DFT results

U₂Ni₂Sn(100) slab in P4/mbm, 10.0 Å thick layer by DFT-LDA (remark: doubtful: it includes the strain energy of another functional's geometry) → surface energy per unit area 1.92 J/m²